| compound | space group | system | theory | result |
|---|---|---|---|---|
| Ca<sub>5</sub>Al<sub>2</sub>Si<sub>3</sub>O<sub>14</sub> | C2/c, monoclinic | (10-1)-oriented surface, Si termination above CaO | r²SCAN | occupied surface-state energy referenced to the valence band top 0.47 eV; energy of the lowest unoccupied surface state below the CBM 0.75 eV; half the trace of the surface stress tensor (tensile positive) 0.3 N/m |
| Gd<sub>3</sub>ONSe<sub>2</sub> | C2/m, monoclinic | (100)-oriented surface, Se termination above Gd | r²SCAN | occupied surface-state energy referenced to the valence band top 0.80 eV; half the trace of the surface stress tensor (tensile positive) 0.2 N/m |
| BaCaV<sub>2</sub>O<sub>7</sub> | Pnma, orthorhombic | (001)-oriented surface, O termination above O and O | r²SCAN | occupied surface-state energy referenced to the valence band top 0.40 eV; half the trace of the surface stress tensor (tensile positive) 0.4 N/m |
| gamma-Li<sub>3</sub>PO<sub>4</sub> | - | (310)-oriented surface, 2 Li (out of Li<sub>6</sub>P<sub>2</sub>O<sub>4</sub>) termination above O, O, Li<sub>4</sub>P<sub>2</sub>O<sub>4</sub> (out of Li<sub>6</sub>P<sub>2</sub>O<sub>4</sub>) and O | r²SCAN | occupied surface-state energy referenced to the valence band top 0.23 eV; half the trace of the surface stress tensor (tensile positive) 0.2 N/m |
| La<sub>2</sub>O<sub>2</sub>(CN<sub>2</sub>) | P-3m1, trigonal | (01-11)-oriented surface, O termination above N | r²SCAN | occupied surface-state energy referenced to the valence band top 0.35 eV; half the trace of the surface stress tensor (tensile positive) 0.8 N/m |
| HfSi<sub>2</sub>O<sub>6</sub> | C2/c, monoclinic | (100)-oriented surface, 2 O termination above Si and O | r²SCAN | occupied surface-state energy referenced to the valence band top 0.40 eV; energy of the lowest unoccupied surface state below the CBM 0.55 eV; half the trace of the surface stress tensor (tensile positive) -0.9 N/m |
| GaVO<sub>4</sub> | Cmcm, orthorhombic | (011)-oriented surface, 3 O termination above O | r²SCAN | occupied surface-state energy referenced to the valence band top 0.53 eV; half the trace of the surface stress tensor (tensile positive) 0.4 N/m |
| Ni<sub>2</sub>P<sub>2</sub>O<sub>7</sub> | C2/m, monoclinic | (11-1)-oriented surface, half a plane of O termination above half a plane of O and P | r²SCAN+U | occupied surface-state energy referenced to the valence band top 1.18 eV; energy of the lowest unoccupied surface state below the CBM 0.36 eV; half the trace of the surface stress tensor (tensile positive) 1.9 N/m |
| δ-GeS<sub>2</sub> | I4<sub>1</sub>/acd, tetragonal | (110)-oriented surface, S termination above Ge | r²SCAN+rVV10 | occupied surface-state energy referenced to the valence band top 0.60 eV; energy of the lowest unoccupied surface state below the CBM 1.06 eV; half the trace of the surface stress tensor (tensile positive) 0.1 N/m |
| LaSeF | P63/mmc | (10-11) surface, ending in half a plane of Se over F | r²SCAN | occupied surface-state energy referenced to the valence band top 0.20 eV; half the trace of the surface stress tensor (tensile positive) 1.9 N/m |
| cubic MgO<sub>2</sub> | - | (110)-oriented surface, O termination above Mg<sub>2</sub>O<sub>2</sub> | r²SCAN | occupied surface-state energy referenced to the valence band top 1.15 eV; energy of the lowest unoccupied surface state below the CBM 0.50 eV; half the trace of the surface stress tensor (tensile positive) 0.3 N/m |
| BaLa<sub>2</sub>Te<sub>4</sub> | Cmcm, orthorhombic | (100)-oriented surface, BaLa<sub>2</sub>Te<sub>4</sub> termination above BaLa<sub>2</sub>Te<sub>4</sub> | r²SCAN+rVV10 | occupied surface-state energy referenced to the valence band top 0.15 eV; half the trace of the surface stress tensor (tensile positive) 0.3 N/m |
| CsBiGeS<sub>4</sub> | P2<sub>1</sub>/c, monoclinic | (010)-oriented surface, half a plane of S termination above half a plane of S, S, Bi, Ge, Cs<sub>2</sub>S<sub>2</sub>, Ge, Bi, S and 2 S | r²SCAN+rVV10 | occupied surface-state energy referenced to the valence band top 0.67 eV; half the trace of the surface stress tensor (tensile positive) 0.0 N/m |
| MgAl<sub>4</sub>O<sub>7</sub> | C2/c, monoclinic | (100)-oriented surface, O termination above Al | r²SCAN | occupied surface-state energy referenced to the valence band top 0.41 eV; half the trace of the surface stress tensor (tensile positive) -3.3 N/m |
| Sc<sub>2</sub>V<sub>2</sub>O<sub>7</sub> | P-1, triclinic | (100)-oriented surface, half a plane of O termination above O and V | r²SCAN+U | occupied surface-state energy referenced to the valence band top 0.31 eV; half the trace of the surface stress tensor (tensile positive) 0.2 N/m |
| BaSi<sub>7</sub>N<sub>10</sub> | Pc, monoclinic | (010)-oriented surface, N termination above Ba, 2 Si and 2 N | r²SCAN | occupied surface-state energy referenced to the valence band top 0.62 eV; energy of the lowest unoccupied surface state below the CBM 1.18 eV; half the trace of the surface stress tensor (tensile positive) 0.1 N/m |
| K-phase YSiO<sub>2</sub>N | C2/c, monoclinic | (110)-oriented surface, N termination above Si | r²SCAN | occupied surface-state energy referenced to the valence band top 0.70 eV; energy of the lowest unoccupied surface state below the CBM 0.67 eV; half the trace of the surface stress tensor (tensile positive) 0.4 N/m |
| CaCo(CO<sub>3</sub>)<sub>2</sub> | R-3, rhombohedral | (10-14)-oriented surface, O termination above O and C | r²SCAN+U | occupied surface-state energy referenced to the valence band top 0.13 eV; half the trace of the surface stress tensor (tensile positive) 1.3 N/m |
| Sr<sub>2</sub>InAlS<sub>5</sub> | Cmc2<sub>1</sub>, orthorhombic | (010)-oriented surface, half a plane of S termination above S | r²SCAN | occupied surface-state energy referenced to the valence band top 1.01 eV; half the trace of the surface stress tensor (tensile positive) -0.1 N/m |
| HgBeSe<sub>2</sub> | I-42d, tetragonal | (101)-oriented surface, half a plane of Se termination above Hg | r²SCAN | occupied surface-state energy referenced to the valence band top 0.65 eV; half the trace of the surface stress tensor (tensile positive) 0.0 N/m |
| KAu(SO4)2 | C2/c | (010) surface, ending in 2 O over 2 O and 2 O | r²SCAN | occupied surface-state energy referenced to the valence band top 0.16 eV; half the trace of the surface stress tensor (tensile positive) 0.2 N/m |
| KBaAsO<sub>4</sub> | Pnma, orthorhombic | (210)-oriented surface, O termination above O | r²SCAN | occupied surface-state energy referenced to the valence band top 0.40 eV; half the trace of the surface stress tensor (tensile positive) 0.2 N/m |
| Y<sub>3</sub>ScO<sub>6</sub> | R-3, rhombohedral | (21-34)-oriented surface, YO termination above YO and O | r²SCAN | occupied surface-state energy referenced to the valence band top 0.81 eV; energy of the lowest unoccupied surface state below the CBM 1.27 eV; half the trace of the surface stress tensor (tensile positive) 0.1 N/m |
| MgV<sub>4</sub>O<sub>10</sub> | P-1, triclinic | (01-1)-oriented surface, O (out of VO) termination above V (out of VO) and O | r²SCAN+U | occupied surface-state energy referenced to the valence band top 0.53 eV; half the trace of the surface stress tensor (tensile positive) -0.5 N/m |